According to HSE06, a substitutional Nb impurity at the Mg site (Nb_{Mg}) in MgZn3Se4 (space group P-43m, no. 215) (ordered alloy) has a minimum Nb–Se interatomic distance in charge state +3 of 2.42 Å, a Nb displacement from the ideal lattice site, charge state +3 of 0.02 Å, a minimum Nb–Se interatomic distance in charge state +2 of 2.48 Å, a Nb displacement from the ideal lattice site, charge state +2 of 0.01 Å, a minimum Nb–Se interatomic distance in charge state +1 of 2.53 Å and a Nb displacement from the ideal lattice site, charge state +1 of 0.00 Å.